Relaxed structures from a DFT study of interstitial C near the interface of SiO2 on 4H-SiC(1-100)

They can include metastable forms and reference structures, such as a clean host or a free molecule. Learned potentials proposed many of the starting structures, and made any amorphous part.

A periodic cell (C161H8O138Si224, charge +1, net moment 1 μB), relaxed in HSE06:
531
Lattice="12.3112 10.0772 0 -12.3112 10.0772 0 -0.1149 0.7693 25.09" pbc="T T T"
Si -4.682 5.169 0.195
Si 4.533 5.277 0.187
C -4.541 7.073 0.212
C 7.77 7.07 0.213
C -7.697 7.193 0.168
C 4.614 7.19 0.169
H -9.267 10.027 0.19
H 3.045 10.024 0.185
Si -4.683 15.243 0.197
Si 4.533 15.357 0.182
Si 1.486 5.294 0.332
C 1.498 7.183 0.257
Si 1.485 15.369 0.325
C 1.498 17.259 0.252
Si -1.557 5.144 0.366
C -1.563 7.036 0.38
Si -1.558 15.22 0.367
C -1.563 17.111 0.379
Si 3.033 2.783 1.136
C -3.154 4.54 1.14
Si -9.247 7.76 1.141
Si -6.138 7.77 1.066
Si 3.065 7.76 1.143
Si 6.173 7.768 1.065
Si 6.103 12.767 1.147
Si 3.034 12.861 1.125
C -3.155 14.616 1.143
C -6.231 14.652 1.065
C 6.081 14.653 1.06
Si -0.009 2.647 1.173
Si -3.119 2.694 1.24
C -0.005 4.533 1.188
C 3.041 4.676 1.198
Si -3.091 7.755 1.213
Si -0.025 7.758 1.196
Si 9.221 7.753 1.212
C -9.26 9.628 1.213
C -0.07 9.637 1.21
C 3.051 9.627 1.21
C 9.2 9.65 1.198
C -6.136 9.653 1.178
C -3.113 9.651 1.199
C 6.176 9.652 1.174
Si -0.01 12.725 1.17
Si -6.209 12.767 1.155
Si -3.122 12.772 1.243
C -0.005 14.611 1.187
C 3.041 14.754 1.193
Si -0.024 17.834 1.194
C -0.069 19.713 1.211
C 1.536 2.084 2.043
Si -7.711 10.278 2.034
Si 1.507 10.269 2.049
Si 4.601 10.278 2.029
C -7.755 12.176 2.017
C 1.538 12.162 2.036
C 4.557 12.177 2.008
C -1.56 2.077 2.084
Si -10.804 10.268 2.053
Si -4.64 10.265 2.104
Si -1.582 10.261 2.108
Si 7.672 10.264 2.1
Si 10.73 10.26 2.108
C -4.674 12.16 2.084
C -1.562 12.155 2.082
C 7.639 12.16 2.076
Si -6.196 5.214 2.879
Si -3.126 5.209 2.922
Si 6.117 5.214 2.882
C -6.156 7.114 2.864
C 3.061 7.135 2.929
C 6.156 7.113 2.863
Si -3.126 15.285 2.925
C 3.06 17.212 2.929
Si -0.023 5.197 2.956
Si 3.052 5.248 2.958
C -3.098 7.104 2.961
C -0.02 7.097 2.953
Si -0.022 15.275 2.956
Si 3.051 15.325 2.955
C -3.097 17.181 2.961
C -0.019 17.175 2.953
Si -1.563 2.699 3.841
Si 1.52 2.703 3.822
C -4.662 4.591 3.806
C -1.578 4.586 3.822
C 1.517 4.592 3.848
C 4.592 4.596 3.813
Si -7.701 7.748 3.788
Si -4.642 7.732 3.819
Si -1.557 7.728 3.842
Si 1.519 7.744 3.827
Si 4.611 7.749 3.787
Si 7.67 7.731 3.817
C -10.804 9.63 3.832
C -7.71 9.637 3.814
C 1.507 9.631 3.826
C 4.602 9.637 3.81
Si -7.735 12.783 3.805
Si -4.656 12.779 3.839
Si -1.563 12.777 3.838
Si 1.521 12.78 3.816
Si 4.576 12.784 3.797
Si 7.656 12.78 3.83
C -4.662 14.667 3.811
C -1.578 14.664 3.824
C 1.517 14.67 3.849
C 4.591 14.674 3.81
Si -1.557 17.804 3.843
Si 1.519 17.819 3.83
C -4.638 9.62 3.859
C -1.569 9.616 3.862
C 7.674 9.619 3.855
C 10.743 9.616 3.864
Si -0.024 0.179 4.726
C -0.021 2.076 4.718
Si -9.258 10.256 4.702
Si -6.183 10.26 4.714
Si -3.101 10.255 4.737
Si -0.023 10.258 4.722
Si 3.054 10.258 4.698
Si 6.129 10.26 4.708
Si 9.208 10.254 4.734
C -9.262 12.152 4.707
C -6.199 12.153 4.703
C -3.104 12.151 4.718
C -0.021 12.155 4.708
C 3.05 12.154 4.699
C 6.116 12.153 4.69
C 9.204 12.151 4.716
Si -4.65 5.222 5.585
Si -1.571 5.219 5.596
Si 1.51 5.222 5.615
Si 4.594 5.223 5.585
C -7.709 7.119 5.577
C -4.639 7.114 5.596
C -1.56 7.109 5.614
C 1.516 7.114 5.61
C 4.603 7.118 5.574
C 7.671 7.111 5.595
Si -4.647 15.297 5.59
Si -1.57 15.297 5.6
Si 1.509 15.299 5.62
Si 4.592 15.3 5.583
C -1.56 17.187 5.616
C 1.515 17.193 5.614
Si -0.028 2.7 6.485
C -3.104 4.588 6.48
C -0.039 4.588 6.498
C 3.056 4.59 6.494
Si -6.175 7.741 6.474
Si -3.098 7.738 6.491
Si -0.026 7.736 6.499
Si 3.063 7.737 6.476
Si 6.136 7.739 6.471
C -9.261 9.624 6.483
C -6.178 9.629 6.487
C -3.092 9.625 6.506
C -0.023 9.623 6.495
C 3.051 9.625 6.476
C 6.134 9.626 6.48
C 9.215 9.624 6.504
Si -9.266 12.778 6.472
Si -6.188 12.775 6.468
Si -3.094 12.776 6.486
Si -0.026 12.778 6.476
Si 3.047 12.777 6.466
Si 6.125 12.776 6.453
Si 9.207 12.777 6.481
C -6.187 14.662 6.47
C -3.102 14.665 6.487
C -0.041 14.668 6.504
C 3.056 14.669 6.496
C 6.123 14.664 6.464
Si -3.101 17.812 6.488
Si -0.027 17.812 6.504
Si 3.063 17.813 6.482
C -0.025 19.701 6.503
Si 4.591 10.255 7.347
C -7.733 12.15 7.347
C 4.591 12.149 7.321
C 7.665 12.15 7.345
C -4.641 12.15 7.343
C -1.563 2.077 7.382
C 1.507 2.072 7.37
Si -10.799 10.255 7.373
Si -7.722 10.254 7.356
Si -4.634 10.257 7.368
Si -1.551 10.258 7.389
Si 1.512 10.256 7.369
Si 7.673 10.257 7.364
Si 10.751 10.255 7.388
C -1.549 12.158 7.383
C 1.503 12.151 7.353
C -6.165 7.112 8.245
C 6.144 7.109 8.243
Si -6.181 15.295 8.232
Si 6.123 15.296 8.229
Si -3.104 5.222 8.254
Si -0.047 5.217 8.273
Si 3.057 5.219 8.27
C -3.094 7.113 8.27
C -0.032 7.107 8.284
C 3.065 7.111 8.262
Si -3.098 15.297 8.264
Si -0.051 15.296 8.287
Si 3.055 15.293 8.279
C -3.1 17.19 8.266
C -0.036 17.19 8.292
C 3.064 17.19 8.271
Si 1.499 2.694 9.132
C -4.653 4.586 9.088
C 1.494 4.578 9.143
Si -7.687 7.727 9.139
Si -4.631 7.739 9.147
Si 1.518 7.735 9.14
Si 4.621 7.73 9.132
Si 7.675 7.742 9.141
C -7.716 9.616 9.125
C -4.624 9.624 9.14
C 1.508 9.62 9.149
C 4.598 9.611 9.114
C 7.681 9.626 9.136
Si -7.726 12.779 9.1
Si -4.627 12.775 9.101
Si 1.494 12.766 9.119
Si 4.594 12.776 9.07
Si 7.658 12.777 9.106
C -4.648 14.666 9.104
C 1.49 14.658 9.149
Si 1.517 17.811 9.149
Si -1.579 2.705 9.151
C -1.583 4.593 9.202
C 4.608 4.589 9.16
Si -1.57 7.735 9.181
C -10.803 9.625 9.159
C -1.54 9.621 9.167
C 10.755 9.624 9.171
Si -1.54 12.78 9.165
C -1.587 14.674 9.226
C 4.609 14.665 9.163
Si -1.583 17.81 9.179
C -6.187 12.147 9.931
C 3.058 12.117 9.904
C 6.11 12.144 9.947
Si -9.247 10.228 10.011
Si 3.063 10.222 10.001
Si -6.173 10.257 9.984
Si -3.078 10.256 10.029
Si 6.129 10.264 9.977
Si 9.214 10.26 10.036
C -9.275 12.128 10.003
C -3.086 12.138 9.977
C 9.191 12.143 10.005
C -0.03 2.08 10.064
Si -0.014 10.256 10.079
C -0.003 12.162 10.098
Si -0.027 20.327 10.063
Si -4.663 5.22 10.832
Si -4.66 15.312 10.849
Si 1.493 5.226 10.897
Si 4.654 5.226 10.949
C -7.644 7.102 10.924
C -4.623 7.115 10.929
C 1.526 7.11 10.914
C 4.658 7.113 10.922
C 7.676 7.133 10.924
Si 1.481 15.301 10.913
C 1.52 17.198 10.93
Si -1.598 5.244 11.003
C -1.582 7.125 10.996
Si -1.609 15.316 11.046
Si 4.647 15.284 10.971
C -1.611 17.212 10.992
Si 3.039 12.77 11.599
C 3.044 4.582 11.732
C -6.173 9.642 11.74
C 6.137 9.684 11.74
Si -3.067 12.737 11.747
Si 6.065 12.744 11.7
Si -9.208 12.804 11.714
Si -6.169 12.764 11.67
C 3.033 14.659 11.735
Si -0.11 2.751 11.805
C -3.19 4.55 11.774
Si -0.009 7.738 11.807
Si 3.104 7.697 11.763
Si -6.13 7.778 11.822
Si 6.168 7.817 11.807
C -9.22 9.574 11.8
C -3.058 9.648 11.809
C 3.075 9.564 11.786
C 9.22 9.68 11.832
Si 9.188 12.751 11.768
C -3.221 14.602 11.818
C 6.21 14.617 11.846
C -6.109 14.654 11.844
Si -0.04 17.808 11.798
Si 3.119 17.753 11.768
C -0.036 4.617 11.907
Si -3.123 7.788 11.866
C -0.006 9.603 11.88
Si -0.003 12.816 11.91
C -0.046 14.716 11.929
Si -3.15 17.881 11.866
C -0.027 19.686 11.874
C -4.638 12.062 12.376
Si -4.634 10.273 12.604
Si 4.593 10.277 12.639
C 1.62 12.125 12.639
C -7.72 12.166 12.567
C 4.515 12.164 12.581
C 7.6 12.187 12.626
C 1.531 2.018 12.656
C -1.585 2.07 12.684
Si -10.747 10.104 12.671
Si 1.574 10.221 12.684
Si -7.679 10.272 12.653
Si 7.644 10.319 12.659
C -1.562 12.142 12.687
Si -1.541 10.269 12.775
Si 10.746 10.271 12.785
O -3.611 4.924 13.127
O 3.236 6.923 13.221
O -3.678 14.779 13.207
O 3.279 16.995 13.224
O 0.012 7.047 13.303
O -0.075 17.17 13.305
Si 3.046 5.323 13.418
O 6.351 7.541 13.433
Si 2.985 15.402 13.44
O -5.92 7.494 13.451
O -3.336 7.548 13.498
Si 7.155 14.514 13.509
O -3.378 17.578 13.486
Si 0.128 5.456 13.61
Si -5.288 14.633 13.58
Si 0.08 15.572 13.617
H -1.644 2.49 13.697
H -1.65 12.534 13.709
O 2.121 12.606 13.917
O 7.318 12.901 13.861
C 1.386 2.288 13.956
H 4.641 9.826 14.043
O 1.622 5.079 14.145
O -4.69 9.722 14.141
H -7.661 9.841 14.064
Si 3.761 12.852 14.114
Si -7.489 13.049 14.143
O 4.192 4.502 14.214
O -10.596 9.702 14.219
O 1.728 9.747 14.223
O 7.627 9.704 14.165
O 1.563 15.324 14.188
Si -4.648 8.097 14.321
Si 7.636 8.074 14.331
O -5.871 13.229 14.257
O 4.003 14.477 14.306
O -1.5 9.824 14.351
O 10.834 9.847 14.364
O -5.672 5.108 14.847
O -0.866 5.053 14.811
O -0.933 15.166 14.801
O -5.52 15.549 14.885
O 1.164 2.443 15.056
O -8.209 12.275 15.35
O 4.177 12.173 15.492
O 2.782 7.79 15.746
Si 1.744 9.041 15.673
O 2.782 17.817 15.746
Si 1.752 19.066 15.681
O -4.66 7.849 15.917
O 7.655 7.864 15.935
O 0.223 8.548 15.95
Si -1.138 9.433 15.886
Si -1.127 19.522 15.906
O 0.224 18.616 15.967
Si -0.983 4.697 16.392
O -7.232 6.433 16.431
Si -1.013 14.775 16.37
Si 6.1 15.25 16.367
Si -6.188 15.377 16.363
O -1.31 3.118 16.505
O 5.069 6.516 16.478
O -1.329 13.193 16.466
O -2.363 8.698 16.604
O 9.95 8.73 16.618
O -10.024 10.118 16.719
Si -8.31 7.551 16.818
O 2.241 10.132 16.772
O -0.813 10.725 16.776
O 11.549 10.734 16.785
Si -8.165 12.99 16.822
O -6.89 13.965 16.763
Si 3.965 7.609 16.851
Si 4.159 12.956 16.912
O -7.677 9.059 17.025
O 5.455 13.892 16.953
O 2.901 3.891 17.087
O -2.208 5.482 17.061
O 4.592 9.106 17.109
O 2.917 13.98 17.061
O -2.245 15.545 17.055
O 0.426 4.955 17.177
O -4.899 5.279 17.249
Si -3.812 8.374 17.238
Si 8.5 8.391 17.249
O 0.403 15.033 17.151
O -4.957 15.356 17.363
Si -0.634 2.054 17.519
Si -0.632 12.132 17.469
Si -8.694 10.188 17.663
Si 3.545 10.208 17.746
O 0.916 12.532 17.692
O 0.9 2.463 17.825
O -8.115 11.698 17.799
Si 1.506 14.034 17.827
Si 1.509 3.962 17.888
O 4.117 11.711 17.948
Si -3.528 5.549 18.002
O -4.533 9.658 17.97
O 7.772 9.669 17.979
Si -3.535 15.636 18.028
O 3.231 7.173 18.228
O 3.285 17.239 18.217
O -3.652 7.156 18.328
O -3.637 17.248 18.335
O -1.276 12.225 18.937
O -1.334 2.117 18.957
O -3.431 4.385 19.142
O -9.064 9.664 19.148
O 3.163 9.648 19.217
O -3.408 14.471 19.163
O 1.831 4.389 19.403
O 1.809 14.423 19.362
Si -8.96 8.087 19.548
Si -4.294 10.23 19.508
Si 8.005 10.231 19.519
Si 3.319 8.068 19.578
O -2.728 9.81 19.644
O 9.571 9.808 19.653
O -4.422 11.891 19.779
O 7.88 11.891 19.795
O -7.499 7.827 20.164
O 4.802 7.818 20.156
Si -3.755 13.352 20.321
Si 8.545 13.357 20.318
O -0.618 8.192 20.374
O 2.074 17.795 20.435
O -0.621 18.281 20.367
O 2.076 7.647 20.488
O -5.303 9.349 20.477
O 6.997 9.341 20.482
Si -1.034 12.268 20.538
Si -1.055 2.188 20.553
Si -1.643 9.404 20.768
Si -1.654 19.48 20.774
Si 1.202 4.368 20.893
Si 1.213 14.446 20.864
O 0.184 3.116 20.991
O 0.188 13.205 21.008
O 0.431 15.864 21.032
O -2.422 2.839 21.112
O 0.392 5.766 21.077
Si 0.608 7.373 21.091
Si -6.202 8.104 21.081
Si 6.098 8.091 21.076
O -0.785 10.753 21.062
O 11.507 10.755 21.084
O -2.411 12.896 21.099
Si 0.624 17.472 21.062
O -5.383 6.711 21.25
O 6.921 6.698 21.247
O -4.541 14.281 21.432
O 7.763 14.295 21.424
O 2.434 14.244 21.944
O 2.422 4.148 21.966
O -2.633 8.995 21.97
O 9.671 8.986 21.972
Si -4.522 5.674 22.167
Si -4.526 15.743 22.168
O -3.081 6.445 22.359
O -3.085 16.515 22.359
O -6.816 8.371 22.544
O 5.484 8.355 22.54
O 0.623 7.91 22.599
O 0.642 17.988 22.579
Si -2.937 7.903 23.085
O -9.369 8.981 23.141
O 2.937 8.979 23.143
Si -2.94 17.971 23.087
Si 2.741 4.51 23.511
Si 2.742 14.594 23.495
Si -7.833 8.942 23.635
Si 4.475 8.936 23.633
O -5 5.483 23.718
Si 1.41 8.8 23.669
O -11.54 10.306 23.708
O 0.77 10.309 23.709
O -5.004 15.557 23.721
Si 1.414 18.876 23.662
O 4.092 5.418 23.771
O -7.345 10.505 23.767
O 4.972 10.497 23.761
O 4.09 15.504 23.764
O 1.459 5.424 23.926
O -4.307 8.245 23.932
O 8.003 8.241 23.934
O -1.816 10.948 23.918
O 10.498 10.945 23.918
O -4.662 10.978 23.884
O 7.653 10.977 23.882
O 1.457 15.501 23.918
H -1.62 5.5 24.044
H -1.624 15.573 24.047
O -1.665 8.118 24.069
O -1.663 18.187 24.065
Si -0.325 1.037 24.586
O 2.859 3.264 24.582
Si -0.328 11.116 24.585
Si -6.134 11.198 24.577
Si 6.179 11.195 24.572
Si -3.239 11.284 24.624
Si 9.075 11.282 24.623
O 2.861 13.347 24.569
O -0.088 2.653 24.787
O -0.092 12.731 24.784
O -6.346 12.805 24.768
O 5.967 12.801 24.761
O -3.231 12.903 24.835
O 9.088 12.902 24.832
